{"formula": "low-cristobalite SiO2 (101) facet carrying trimethylsilyloxy groups at 2.4/nm² and OH at 2.4/nm²", "case": "surface O atom (bonded to H and Si, and to B of the adsorbate; 3.2 Å below the adsorbate-free surface's top heavy atom) beside intact adsorbed BF3, surface coverage 0.61 nm⁻²", "xc": "r2SCAN ΔSCF on r2SCAN+rVV10 geometries", "remark": "its lab check passed, but had no case like this; one of several forms of this termination", "O 1s BE (vs. E_vac of the adsorbate-free surface, one-point calibration to experiment) [eV]": 539.63, "O 1s BE shift from the substrate signal [eV]": 2.36, "O 1s CLS in the initial-state approximation, relative to the substrate peak [eV]": 1.96, "ΔBE_final(O 1s) vs. substrate peak [eV]": 0.40}
{"formula": "HfO2 (amorphous, 6.7 surface OH per nm²)", "case": "surface O atom (bonded to 3 Hf; 3.9 Å below the adsorbate-free surface's top heavy atom) beside intact adsorbed Zr(NMe2)4, surface coverage 0.84 nm⁻²", "xc": "HSE06 ΔSCF on r2SCAN+rVV10 geometries", "remark": "its lab check passed, but had no case like this; one small patch, and a learned potential made the glass; at best metastable, as a reacted form is lower; a bond of the surface opens", "O 1s BE (vs. E_vac of the adsorbate-free surface, one-point calibration to experiment) [eV]": 534.27, "O 1s BE shift from the substrate signal [eV]": -0.08}
{"formula": "clean α-Al2O3(0001) surface", "case": "surface O atom (bonded to 5 Al; 2.2 Å below the adsorbate-free surface's top heavy atom; one of 2 alike) beside intact adsorbed AlEt3, surface coverage 0.73 nm⁻²", "xc": "r2SCAN ΔSCF on r2SCAN+rVV10 geometries", "remark": "its lab check passed, but had no case like this; at best metastable, as a reacted form is lower", "O 1s BE (vs. E_vac of the adsorbate-free surface, one-point calibration to experiment) [eV]": 535.74, "O 1s BE shift from the substrate signal [eV]": 0.40, "O 1s CLS in the initial-state approximation, relative to the substrate peak [eV]": 0.46, "ΔBE_final(O 1s) vs. substrate peak [eV]": -0.06}
{"formula": "clean Mo(110)", "case": "O atom (bonded to C, and to Mo of the surface) of intact adsorbed tricarbonyl(2,3-dimethylbutadiene)ruthenium, surface coverage 0.89 nm⁻²", "xc": "r2SCAN ΔSCF on r2SCAN+rVV10 geometries", "remark": "its lab check passed, but had no case like this; at best metastable, as a reacted form is lower", "O 1s binding energy (referenced to the Fermi level, calibrated to one measured line) [eV]": 530.75}
{"formula": "bare Ru(0001)", "case": "O atom (bonded to C, and to Ru of the surface) of intact adsorbed acetic acid, coverage 0.99 per nm²", "xc": "RPBE ΔSCF on r2SCAN+rVV10 geometries", "O 1s binding energy (referenced to the Fermi level, calibrated to one measured line) [eV]": 532.15}